DFT results

SiC in F-43m, interstitial Na at the C core of the 90° Shockley partial, Burgers vector 1/6⟨112⟩, line along ⟨110⟩, glide plane (111), core structure: glide set, with the double-period reconstruction, one defect per 12.3 Å of line | DFT-r2SCAN | shortest bond length of Na at the dislocation core in the +1 charge state 2.17 Å | Löwdin charge on Na at the dislocation core in charge state +1 0.81 e | lowest-energy site to core center distance (q = +1) 1.7 Å | excess Voronoi volume of its most stable site in the clean dislocation core, for charge state +1 3.8 %
bare MgO(100), ligand transfer O* + POCl3 → O-POCl2* + Cl*, which hands Cl to a top Mg atom (originally bonded to 5 O), 1.41 nm² cell | RPBE//r2SCAN+rVV10 (remark: not checked against measurements; a surface atom is also pulled from its site) | pre-reaction adsorption energy, negative for a bound state -0.05 eV
reaction MoCp2Cl2* + B* → MoCp2Cl* + BCl* on Mo(110) | harmonic transition-state theory on RPBE//rev-vdW-DF2 (remark: an adsorbate's ring lies on the surface, and has nearly left its metal; the barrier may be far too high, as the path may not begin at the reactant's lowest pose) | common logarithm of the rate constant of the back reaction in s⁻¹ per site, at 300 °C and unit coverages -17.0
amorphous oxide of In and Ga in the atomic ratio 1:1, Ga atom (bonded to 4 O; 2.72 Å from the defect) at interstitial H (charge +1; as a hydroxyl; nearest metals In at 2.5 Å, Ga at 2.5 Å, Ga at 2.7 Å, Ga at 3.1 Å and Ga at 3.1 Å) | DFT-r2SCAN (remark: such values missed their lab check; a learned potential made the glass; includes a lasting rearrangement of the glass) | C_Q(⁷¹Ga) 16.4 MHz | asymmetry parameter η of the electric field gradient tensor 0.33
the reaction Si3H8* → SiH3SiHSiH3* + H* on Si-terminated tetragonal MoSi2(112) precovered with 3.6 (Cp) per nm², 1.65 nm² cell | harmonic transition-state theory on r2SCAN+rVV10//rev-vdW-DF2 (remark: the same calculation in rev-vdW-DF2 missed its lab check on clean surfaces' barriers; the barrier may be too high, as the path starts above the reactants' lowest state; the layer rearranges into a higher form than its reference, and a lower one may exist; the search may have missed a lower arrangement of the layer) | log10 kf(200 °C) in s⁻¹ -1.9 | log10 kf(300 °C) in s⁻¹ 0.4 | log10 kf(400 °C) in s⁻¹ 2.0 | decadic logarithm of the reactive sticking coefficient at 300 °C in the absence of blocking by the layer -13.2
Si(111):H (1 H per top Si), etch step (*Si)3Si• + C2F6(g) → (*Si)3SiF + CF3(CF2)(g) (the dangling bond taking F from C2F6), 1.15 nm² cell | r2SCAN+rVV10 (remark: not checked against measurements) | pre-reaction adsorption energy (negative = favorable) -0.17 eV | relative energy of the separated products (separated reactants = 0) -0.48 eV | E(adsorbed products) − E(separated reactants) -0.72 eV | desorption energy of the gas-phase product 0.24 eV
amorphous In-Ga-Zn oxide (In:Ga:Zn = 5:1:3), O atom (bonded to 1 In, 1 Ga and 2 Zn at 1.90 to 2.17 Å), defect-free, quenched sample 6 | LAK on r2SCAN geometries (remark: such values missed their lab check; a learned potential made the glass) | NQCC C_Q for ¹⁷O 2.68 MHz
V_O–N complex near the a-Al2O3/a-InGaZnO4 interface, 2.0 Å into the amorphous Al2O3 from interface 2 | TASK (remark: one site in one model; a metastable level in HSE06; the glass itself may hold the carrier; the same calculation in HSE06 missed its lab check) | (+2/+1) charge transition level above the a-InGaZnO4 VBM 0.39 eV
amorphous oxide of Ga and Zn in the atomic ratio 1:1, O atom (of a hydroxyl; neighbours Ga at 1.90 Å (which has 5 O), Zn at 2.02 Å (4 O); H at 0.973 Å; 0.97 Å from the defect) at interstitial H (charge +1; as a hydroxyl; nearest metals Ga at 2.4 Å, Ga at 2.4 Å, Zn at 2.5 Å, Zn at 2.6 Å and Zn at 2.9 Å) | HSE06 ΔSCF on r2SCAN geometries (remark: a learned potential made the glass; without the cell's charged background, about 0.2 eV higher per unit of positive charge) | O 1s core-level shift (CLS) from the mean O binding energy in the pristine film 1.06 eV
the aqueous oxidation of the Ge-H bond of Ge(SiH3)3-H (a cluster model of SiGe) by H2O2 with F⁻, 3 further explicit waters, etchant at 1 mol/L, its parts already together, one-step oxidation | PBE0-D3(BJ)/SMD//B3LYP-D4 (remark: this method missed its lab check; the change with temperature is unreliable; B3LYP-D4 and ωB97M-V disagree, so the saddle may be misplaced; ωB97M-V's barriers for Ge and SiGe are far above those from measured etch rates) | log10 of the reaction rate per bond in 1/s from the Eyring equation at 80 °C with the preassociated etchant complex at 1 M -6.9
m-zirconium dioxide, substitutional Ti on the Zr site, charge -1, spin 1/2, about C1 symmetry, nucleus: Zr with 7 O at 2.08 to 2.27 Å, 3.45 Å from the atom with the most spin | DFT-HSE06 | integrated spin magnetization in the atom's Voronoi volume 0.002 electrons | s-projected spin magnetization within the atom's PAW sphere 0.001 electrons | d-orbital spin population in the atom's PAW sphere 0.001 electrons
amorphous oxide of In and Ga in the atomic ratio 2:1, In atom (neighbours O at 2.12, 2.18, 2.19, 2.24 and 2.37 Å; H at 1.79 Å; nearest metal In at 3.20 Å; 1.79 Å from the defect) at an O vacancy holding one H (charge -1; as H on metal; the missing O was bonded to 2 In and 1 Ga; nearest metals Ga at 1.6 Å, In at 1.9 Å, In at 2.4 Å, In at 3.1 Å and Ga at 3.1 Å) | r2SCAN ΔSCF (remark: not checked against measurements; a learned potential made the glass; metals trap two of the electrons, and in HSE06 such forms are almost never as stable as charge +1; without the cell's charged background, about 0.2 eV higher per unit of positive charge) | In 3d core-level shift (CLS) from the mean In binding energy in the pristine film -0.08 eV